## cubic BAs (F-43m)
r2SCAN meta-GGA results
bulk over shear modulus: 1.03
longitudinal sound speed: 7.89 km/s
transverse sound speed: 5.13 km/s
mean sound speed: 5.63 km/s
Debye temperature: 700 K
minimum lattice thermal conductivity: 1.8 W/(m K)
experimental value: Debye temperature 800 K (zincblende)

## MgPdAu<sub>4</sub> (C2/m)
r2SCAN meta-GGA results
remark: metallic, and in good metals electrons carry most of the heat
bulk over shear modulus: 4.28
longitudinal sound speed: 3.50 km/s
transverse sound speed: 1.48 km/s
mean sound speed: 1.67 km/s
Debye temperature: 194 K
minimum lattice thermal conductivity: 0.55 W/(m K)

## C<sub>2</sub>H<sub>4</sub>LiNaO<sub>5</sub> (P-1)
r²SCAN+rVV10 results
bulk over shear modulus: 2.79
longitudinal sound speed: 4.66 km/s
transverse sound speed: 2.30 km/s
mean sound speed: 2.58 km/s
Debye temperature: 356 K
minimum lattice thermal conductivity: 1.1 W/(m K)

## YNi<sub>4</sub>Ag (F-43m)
r2SCAN meta-GGA results
remark: metallic, and in good metals electrons carry most of the heat
bulk over shear modulus: 2.15
longitudinal sound speed: 5.31 km/s
transverse sound speed: 2.84 km/s
mean sound speed: 3.18 km/s
Debye temperature: 394 K
minimum lattice thermal conductivity: 1.1 W/(m K)

## Zr4Ru7As6 (Im-3m)
r2SCAN meta-GGA results
remark: metallic, and in good metals electrons carry most of the heat
bulk over shear modulus: 2.16
longitudinal sound speed: 5.94 km/s
transverse sound speed: 3.18 km/s
mean sound speed: 3.55 km/s
Debye temperature: 421 K
minimum lattice thermal conductivity: 1.1 W/(m K)

## Sc<sub>3</sub>Pt<sub>3</sub>CuGe<sub>2</sub> (P-62m)
r2SCAN meta-GGA results
remark: metallic, and in good metals electrons carry most of the heat
bulk over shear modulus: 2.24
longitudinal sound speed: 4.90 km/s
transverse sound speed: 2.59 km/s
mean sound speed: 2.90 km/s
Debye temperature: 338 K
minimum lattice thermal conductivity: 0.86 W/(m K)

## FeNi6Rh (P-6m2)
r2SCAN meta-GGA results
remark: metallic, and in good metals electrons carry most of the heat
bulk over shear modulus: 2.57
longitudinal sound speed: 5.90 km/s
transverse sound speed: 2.98 km/s
mean sound speed: 3.35 km/s
Debye temperature: 445 K
minimum lattice thermal conductivity: 1.3 W/(m K)

## Ba<sub>4</sub>BiSbO (I4mm)
r²SCAN+rVV10 results
bulk over shear modulus: 1.72
longitudinal sound speed: 3.28 km/s
transverse sound speed: 1.88 km/s
mean sound speed: 2.09 km/s
Debye temperature: 187 K
minimum lattice thermal conductivity: 0.36 W/(m K)

## Zr<sub>2</sub>TiPt<sub>9</sub> (P4/mmm)
r2SCAN meta-GGA results
remark: metallic, and in good metals electrons carry most of the heat
bulk over shear modulus: 2.16
longitudinal sound speed: 4.80 km/s
transverse sound speed: 2.57 km/s
mean sound speed: 2.87 km/s
Debye temperature: 340 K
minimum lattice thermal conductivity: 0.88 W/(m K)

## AgGaO<sub>2</sub> (I-42d)
r2SCAN meta-GGA results
bulk over shear modulus: 7.69
longitudinal sound speed: 4.56 km/s
transverse sound speed: 1.52 km/s
mean sound speed: 1.73 km/s
Debye temperature: 216 K
minimum lattice thermal conductivity: 0.74 W/(m K)

## Sr5N2S2 (C2/m)
r²SCAN+rVV10 results
bulk over shear modulus: 2.02
longitudinal sound speed: 4.78 km/s
transverse sound speed: 2.61 km/s
mean sound speed: 2.91 km/s
Debye temperature: 297 K
minimum lattice thermal conductivity: 0.65 W/(m K)

## Ca<sub>2</sub>Au<sub>4</sub>Ga<sub>3</sub>Sn (P-4m2)
r2SCAN meta-GGA results
remark: metallic, and in good metals electrons carry most of the heat
bulk over shear modulus: 4.30
longitudinal sound speed: 3.33 km/s
transverse sound speed: 1.40 km/s
mean sound speed: 1.59 km/s
Debye temperature: 171 K
minimum lattice thermal conductivity: 0.45 W/(m K)